Calculated properties

When the gas-phase dissociative electron attachment e⁻ + SiMe3(NH2) → SiMe2(NH2)⁻ + CH3 is calculated with ωB97M-V//ωB97X-D3(BJ) (remark: not checked against measurements), the thermodynamic threshold (T = 0 K) is 3.14 eV.
We ran r2SCAN+rVV10 on a T-phase (P4mm) PbZr0.5Ti0.5O3 (001) layer between two grounded Ag (001) contacts (17 cation planes thick, ending in (Zr,Ti)O2, ordered alloy, fcc Ag strained to fit the film, abrupt single-domain model) (remark: not checked against measurements; a band edge is near the Fermi level in r2SCAN+rVV10, so carriers may spill into the film) and found that its ratio of the out-of-plane polarization in the middle of the film to that of the bulk is 86 %.
We ran transition-state theory on r2SCAN+rVV10 on Si3H8 adsorbed on dried amorphous SiO2, with strained, exposed Si and 1.4 free OH per nm² (1.45 nm² cell) (remark: not checked against measurements; one patch of a glass that a learned potential made; the slab has a lower form) and found that its activation energy of non-dissociative desorption at 250 °C (Arrhenius) is 0.45 eV, its log10 of the attempt frequency for molecular desorption in s⁻¹ at 250 °C is 17.1, its log10[k_des,mol (s⁻¹)] at 150 °C is 11.7 and its log10[k_des,mol (s⁻¹)] at 250 °C is 12.8.
When gaseous Ni(CO)2(SMe2) (name: dicarbonyl(dimethyl sulfide)nickel) is calculated with binary-encounter-Bethe (BEB) theory on Hartree-Fock orbitals with an ωB97M-V threshold (remark: not checked against measurements; its ionization threshold is unsure; Hartree-Fock's electronic state may differ from DFT's), the electron-impact total ionization cross section (TICS) at 8 eV is 0.0794 Å², the electron-impact total ionization cross section (TICS) at 10 eV is 0.291 Å², the electron-impact total ionization cross section (TICS) at 12 eV is 0.702 Å², the electron-impact total ionization cross section (TICS) at 15 eV is 1.58 Å², the electron-impact total ionization cross section (TICS) at 20 eV is 4.24 Å² and the electron-impact total ionization cross section (TICS) at 30 eV is 9.38 Å².
We ran r2SCAN+rVV10 on the band of the Ge-P stretch of PH2 bonded to Ge (mixed with the motion of the slab's own bonds; one mode per cell) at the reacting site after the step PH3(g) → PH2* + H* (at two bonded surface atoms (bare Ge and bare Ge)) on otherwise hydrogen-terminated Ge(110) surface (cell area 1.4 nm²) (remark: the product may have lower forms) and found that its harmonic wavenumber is 338 1/cm and its harmonic wavenumber ν̃ of the deuterated analogue (D instead of H) is 330 1/cm.
We ran r2SCAN with semicore states on an O atom (bonded to 3 Ga and 1 Zn at 1.85 to 2.22 Å) in amorphous phase of In-Ga-Zn-O with 2:3:1 cation stoichiometry (defect-free, melt-quenched sample 1) (remark: such values missed their lab check; a learned potential made the glass) and found that its ¹⁷O quadrupolar coupling constant C_Q is 3.34 MHz.
When the reaction Si-H* + BCl3 → Si-Cl* + BHCl2 on Si(110), with one H on each top Si atom (1.25 nm² cell) is calculated with rev-vdW-DF2//r2SCAN+rVV10 (remark: not checked against measurements), the ΔE, separated reactants → adsorbed products is -0.41 eV, the ΔE_rxn (separated reactants → separated products) is -0.21 eV and the reaction energy for desorption of the gaseous product is 0.21 eV.
We ran RPBE on r2SCAN geometries on amorphous TaC with one added W atom (relaxation started from the biggest holes in the network, averaged over sites) (remark: not checked against measurements; a learned potential made the glass; the glass settled further at some sites) and found that its dissolution energy relative to bulk W is -0.18 eV.
We ran LAK on r2SCAN geometries on a Zn atom (bonded to 5 O at 1.87 to 2.23 Å) in amorphous phase of In-Ga-Zn-O with 1:3:6 cation stoichiometry (defect-free, melt-quenched sample 1) (remark: such values missed their lab check; a learned potential made the glass) and found that its ⁶⁷Zn NQCC (C_Q) is -22.9 MHz.
When O-for-N substitution at the (21-30) 180° domain wall of wurtzite-structure GaN (IDB*, kink density 1 per 2.5 cells, wall displacement via kink migration, charge +1, wall coverage one defect per 87 Å²) is calculated with r2SCAN+rVV10 (remark: not checked against measurements; uncorrected for its images' field, which can attract the wall), the activation energy of the single wall step that crosses the defect, taken in the easier direction is 0.965 eV, the ΔE‡ of the domain-wall step through the defect, harder direction is 0.966 eV, the overall activation energy for the domain wall to cross the defect, easier direction is 1.336 eV and the overall activation energy for the domain wall to cross the defect, harder direction is 1.368 eV.
When a Si atom (bonded to 1 O at 1.67 Å and 2 Si at 2.39 to 2.40 Å; 1.4 Å from the defect's centre; 0.6 Å into the Si0.75Ge0.25 from the interface) at an O vacancy (charge 0; 0.2 Å into the Si0.75Ge0.25 from the interface) in a stack of SiO2/Si0.75Ge0.25(001) stack with the Si0.75Ge0.25 coherently strained to silicon is calculated with HSE06 ΔSCF (remark: atoms' shifts narrowly missed their lab check; one small model of the interface; the alloy is an ordered stand-in; the frozen core made Si's shifts 12% too large in test molecules), the E_B(Si 2p, with defect) − E_B(Si 2p, same atom without defect) is -0.67 eV.
When polar orthorhombic ZrO2 (space group 29) with a cation-site Ce fraction of 12.5% (relaxed lattice parameters and positions (zero stress), one Zr28Ce4O64 SQS, no configurational averaging) is calculated with DFT-HSE06, the ε_r^S (static, mean) is 27.7, the static dielectric constant along the long a axis at fixed strain is 22.7, the static dielectric tensor component ε_22 at constant strain is 28.9 and the ε_c at fixed strain (static, polar axis) is 31.5.
When wurtzite AlN co-doped with Mg on 4.17% of cation sites and O on 4.17% of anion sites (zero pressure, single Al46Mg2N46O2 SQS realization, lowest switching path found with all atoms free to move independently, 48 f.u.) is calculated with HSE06 on r2SCAN+rVV10 geometries, the calculated bandgap (at the transition state) is 4.73 eV.
We ran r2SCAN+rVV10 on the reaction HCl(g) → Cl* + H* (dissociative adsorption) at the two atoms of one dimer (bare As and bare As) on clean GaAs(001)-c(4×4)β (the dimer is the middle one of its block, 1.28 nm² cell) and found that its ΔZPE‡ (transition state minus adsorbed state) is -0.03 eV, its ΔZPE of the transition state relative to the separated reactants is -0.01 eV, its change in the pre-reaction adsorption energy on including ZPE is 0.03 eV and its zero-point vibrational contribution to the energy of reaction, with the separated reactants as the zero of energy and the product as the final state is 0.04 eV.
We ran PBEsol ΔSCF on r2SCAN+rVV10 geometries on a Si atom (bonded to 4 C) of gaseous vinyltrimethylsilane (SiMe3(vinyl)) (gas phase, single molecule) and found that its Si 2p3/2 core ionization energy (vacuum-level reference, calibrated using one measured peak) is 105.77 eV and its Si 2p3/2 XPS peak shift in binding energy, referenced to Si with 4 bonded H neighbours in SiH4 vapour is -1.33 eV.
When Ru(CO)4 surface species on a RuAl(100) slab with aluminum termination is calculated with rev-vdW-DF2 (remark: this method missed its lab check), the E_ad (negative = bound) is -3.08 eV and the formation energy ΔE_f with respect to solid ruthenium and gaseous CH4, H2O and H2 is 5.95 eV.
When F⁻-mediated splitting of Si(GeH3)F2-GeH3 (SiGe model cluster) at its Si–Ge bond under aqueous conditions (3 additional explicit water molecules, 1 M etchant, associative mechanism) is calculated with PBE0-D3(BJ)/SMD//B3LYP-D4 (remark: this method missed its lab check), the free energy of the pre-reaction complex with respect to the isolated reactants at 25 °C is 35.2 kJ/mol, the free-energy difference at 25 °C (first intermediate, an adduct, minus separated reactants) is 0.6 kJ/mol, the G(TS2) − G(separated reactants) for the Si–Ge bond-breaking step at 25 °C is 47.6 kJ/mol, the ΔG of the second intermediate vs. separated reactants (bond broken, new group bound to the center, 25 °C) is 41.0 kJ/mol, the Gibbs free energy change ΔG from the free reactants to the 3rd intermediate (bond broken, central atom bearing a new group) at 25 °C is 23.9 kJ/mol and the fourth transition-state free energy with respect to infinitely separated reactants (2 hydrogen transfers, 25 °C) is 22.8 kJ/mol.
We ran LAK on r2SCAN geometries on a Zn atom (neighbours O at 1.89, 1.98, 1.99 and 2.04 Å; nearest metal Zn at 2.90 Å; 3.47 Å from the defect) at interstitial H (charge 0; as H on metal; nearest metals Zn at 1.7 Å, Zn at 1.8 Å, Zn at 3.1 Å, Zn at 3.3 Å and Ga at 3.3 Å) in Ga-Zn-O in the amorphous phase (Ga:Zn at. ratio 1:5) (remark: a learned potential made the glass; the structure isn't a minimum in HSE06; the isotropic part lacks core polarization; this form is never the stable one in HSE06) and found that its ⁶⁷Zn isotropic hyperfine parameter A_iso is -9.6 MHz, its zinc-67 principal hyperfine parameter A of smallest magnitude is -7.4 MHz, its intermediate-magnitude principal value of the ⁶⁷Zn hyperfine tensor is -9.8 MHz and its ⁶⁷Zn hyperfine tensor eigenvalue of greatest magnitude is -11.5 MHz.
When N_O in amorphous In-Zn oxide (In:Zn = 1:2) (E_F at CBM, vs. ½N2 and ½O2, original O-site coordination: 1 Zn (1.88 Å) + 2 In (2.03, 2.05 Å)) is calculated with DD-PBE0 (remark: a learned potential made the glass; not checked against measurements, and a related check on crystals missed; a single hole may be bound too weakly; one site in one model), the charged-state formation energy (q = 0) is 4.59 eV.
When CCHC(CHC)CHC adsorbed on Co(0001) is calculated with rev-vdW-DF2, the shortest interfacial C–Co bond, adsorbate C to surface Co is 1.83 Å and the maximum C-C bond length within the adsorbate is 1.48 Å.
When a copper-for-zinc substitution in ZnO (charge +1, spin 1, about C1 symmetry, nucleus: O with 1 Cu at 1.88 Å and 3 Zn at 2.00 to 2.05 Å, 1.88 Å from the atom with the most spin) is calculated with PBEsol on HSE06 geometries, the ¹⁷O A_iso is -9.57 MHz, the axial component of the ¹⁷O hyperfine tensor, (A∥ − A_iso)/2 is -9.45 MHz, the ¹⁷O C_Q is -1.96 MHz and the net unpaired spin inside the atomic Voronoi polyhedron is 0.172 electrons.
When splitting of chemisorbed or physisorbed CHCHCHCHCHCHCHC into CHCHCHCH* + CHCHCHC* on aluminum-terminated θ-CuAl2(001) is calculated with rev-vdW-DF2, the d_TS(C–C) of the breaking bond is 2.27 Å, the transition-state imaginary-mode wavenumber with immobile slab atoms, sign dropped is 366 1/cm, the net QTAIM charge on the adsorbate in the transition state is -4.93 e and the ΔZPE‡ (forward) is -0.10 eV.
When an O atom (bonded to 2 In, 1 Ga and 1 Zn; 2.85 Å from the defect) at an O vacancy holding one H (charge +1; as H on metal; the missing O was bonded to 3 In and 1 Ga; nearest metals Ga at 1.8 Å, In at 2.2 Å, In at 2.3 Å, In at 2.3 Å and In at 3.4 Å) in amorphous phase of In-Ga-Zn-O with 5:1:3 cation stoichiometry is calculated with DFT-r2SCAN (remark: not checked against measurements; a learned potential made the glass; without the cell's charged background, about 0.2 eV higher per unit of positive charge; with the core hole its sign may differ), the O 1s binding energy shift in the initial-state approximation, relative to the O mean in the pristine film is 0.09 eV and the ΔE_B(O 1s, initial state) with respect to the same site in the defect-free cell is 0.05 eV.
When near-interfacial V_O defect containing 2 added H atoms, a-Al2O3 on a-InGaZnO4 (2.5 Å into the a-InGaZnO4 from interface 2) is calculated with DFT-HSE06 (remark: one site in one model; the passivant doesn't stay bonded at the defect), the net spin moment of the cell at charge +4 is 0.00 Bohr magnetons.
When W on Ti's site in tetragonal PbTiO3 (P4mm) is calculated with DFT-HSE06 (remark: a further charge may be stable), the maximum stable charge state is 2 e and the lower limit of the stable charge states is 0.00 e.
When single Co atom on freestanding pristine monolayer 1T-PtSe2 is calculated with HSE06+rVV10 on r2SCAN+rVV10 geometries (remark: the same calculation in r2SCAN+rVV10 missed its lab check), the maximum binding energy over all sites, relative to the free atom (positive = bound) is 1.86 eV and the energy at the penetration transition state, referenced to the free atom is -0.77 eV.
We ran RPBE//rev-vdW-DF2 on Mo(111) with adsorbed CHCHCHCC (remark: the same calculation in rev-vdW-DF2 missed its lab check) and found that its energy of formation from CH4(g) and H2(g) is 5.48 eV.
When an aluminum-for-hafnium substitution complexed with an oxygen vacancy in ZrHfO4 (Pc) (polar orthorhombic phase, Hf and Zr in alternate (001) planes, charge -1, on the O site with 2 Hf at 2.13 to 2.25 Å and 2 Zr at 2.13 to 2.26 Å, atom: Hf with 6 O at 2.05 to 2.23 Å, 2.1 Å from the defect) is calculated with HSE06 ΔSCF on r2SCAN geometries (remark: such values missed their lab check, which had only other elements; the frozen core may make Hf's shifts 10 to 20% too large), the Hf 4f XPS chemical shift relative to the defect-free host is -1.23 eV.
We ran rev-vdW-DF2 on *BN(C(CH3)(NCH3))(CH3) dissociation to *Me-amd + *B on Ru(10-15) (Me-amd: N,N'-dimethylacetamidinate) (remark: this method missed its lab check) and found that its E_TS − E_IS, with the adsorbed reactant as initial state is 0.87 eV.
We ran r2SCAN + Kubo-Greenwood on PBEsol geometries on randomly placed interstitial N atoms in Al3Sc (Pm-3m) (12.0 per 100 lattice sites, atoms at rest, averaged over directions) (remark: not checked against measurements) and found that its electrical resistivity in the T → 0 limit is 106 μΩ·cm and its ρ_res/c (c = defect concentration) is 8.8 μΩ cm per % of sites.
We ran PW6B95-D3(BJ)//ωB97X-D3(BJ) on the reactant complex of the gas-phase abstraction Al(CH3CH(CH3)O)(CH3)2 + CH3 → Al(CH3CH(CH2)O)(CH3)2 + CH4 (doublet) (remark: not checked against measurements) and found that its ΔH_298 with respect to the isolated reactants is -28.0 kJ/mol.
When an isolated slab of 10 cation layers cleaved from bulk rutile GeO2 (P42/mnm) along the (100) plane (clean surface) is calculated with r2SCAN+rVV10 (remark: not checked against measurements), the cation layer 1–2 spacing (surface layer = 1, avg. of both sides) is 2.203 Å, the cation layer 2–3 spacing (surface layer = 1, avg. of both sides) is 2.208 Å, the cation layer 3–4 spacing (surface layer = 1, avg. of both sides) is 2.206 Å, the cation layer 4–5 spacing (surface layer = 1, avg. of both sides) is 2.205 Å and the cation layer 5–6 spacing (surface layer = 1, avg. of both sides) is 2.205 Å.